First-principles data

Calculations on ZrTcO4 (P2/c) with DFT (r2SCAN) yield a crystallographic density D_x of 5.95 g cm⁻³, a formation energy with respect to competing phases of 74 meV atom⁻¹ and an atomization energy per atom of 6.52 eV/atom.
Calculations on Ba2Al2Se5 (I-42m) with DFT (r2SCAN) yield a crystallographic density D_x of 4.35 g cm⁻³, a formation energy with respect to competing phases of 210 meV atom⁻¹ and an atomization energy per atom of 4.17 eV/atom.
Calculations on CuPt2ScO6 (Cmmm) with DFT (r2SCAN) yield a crystallographic density D_x of 8.76 g cm⁻³, a formation energy with respect to competing phases of 117 meV atom⁻¹, an atomization energy per atom of 5.01 eV/atom and a total DOS at the Fermi energy of 0.23 per eV per atom.
Calculations on ZnSc2TeO6 (Pnma) (non-spin-polarized) with r2SCAN+rVV10 yield a crystallographic density D_x of 4.91 g cm⁻³ and an atomization energy per atom of 5.55 eV/atom.
In the lab, Zn2SiO4 (willemite, R-3) shows a density of 4 g/cm³ (specific gravity of mineral). With DFT-PBEsol, we obtain for Zn2SiO4-III (Pnma) a crystallographic density D_x of 4.27 g cm⁻³ and a formation energy with respect to competing phases of 12 meV atom⁻¹.
With DFT (r2SCAN), we obtain for CsInO2 (R-3m) a crystallographic density D_x of 6.84 g cm⁻³, a formation energy with respect to competing phases of 46 meV atom⁻¹ and an atomization energy per atom of 3.82 eV/atom.
With r2SCAN+rVV10, we obtain for NbCo2CdP3 (P21/m) a crystallographic density D_x of 6.70 g cm⁻³, a formation energy with respect to competing phases of 71 meV atom⁻¹, an atomization energy per atom of 4.66 eV/atom and a total DOS at the Fermi energy of 0.52 per eV per atom.
Calculations on PbAuInO5 (P3m1) with r2SCAN+rVV10 yield a crystallographic density D_x of 9.57 g cm⁻³, a formation energy with respect to competing phases of 206 meV atom⁻¹, an atomization energy per atom of 3.84 eV/atom and a total DOS at the Fermi energy of 0.10 per eV per atom.
Calculations on Ag2TiWO6 (P-1) (no spin) with DFT (r2SCAN) yield a crystallographic density D_x of 6.59 g cm⁻³ and an atomization energy per atom of 5.49 eV/atom.
With DFT (r2SCAN), we obtain for Tc5RuSb (P21/m) a crystallographic density D_x of 10.30 g cm⁻³ and a formation energy with respect to competing phases of 69 meV atom⁻¹.
Calculations on CuCd4O5 (P-1) with r2SCAN+U yield a crystallographic density D_x of 7.93 g cm⁻³.
With DFT (r2SCAN), we obtain for CsSc3In3(NO2)F20 (P-1) a crystallographic density D_x of 3.67 g cm⁻³, a formation energy with respect to competing phases of 16 meV atom⁻¹ and an atomization energy per atom of 4.70 eV/atom.
With r2SCAN+rVV10, we obtain for Bi4O5S (Pca21) a crystallographic density D_x of 9.16 g cm⁻³, a formation energy with respect to competing phases of 17 meV atom⁻¹ and an atomization energy per atom of 3.96 eV/atom.
With DFT (r2SCAN), we obtain for Y2Ge3N4 (Pma2) a crystallographic density D_x of 5.56 g cm⁻³, a formation energy with respect to competing phases of 168 meV atom⁻¹ and an atomization energy per atom of 5.10 eV/atom.
With DFT (r2SCAN), we obtain for MnNiAs (P63mc) a crystallographic density D_x of 7.37 g cm⁻³, a formation energy with respect to competing phases of 61 meV atom⁻¹, an atomization energy per atom of 3.94 eV/atom and a total DOS at the Fermi energy of 0.35 per eV per atom.
As measured, SnSe (Pnma) has a density of 6.18 g/cm³ (theoretical (fully dense) density) and a cohesive energy of 619 kJ/mol (heats of formation). Calculations on β-SnSe with r2SCAN+rVV10 yield a crystallographic density D_x of 6.21 g cm⁻³, a formation energy with respect to competing phases of 20 meV atom⁻¹ and an atomization energy per atom of 3.54 eV/atom.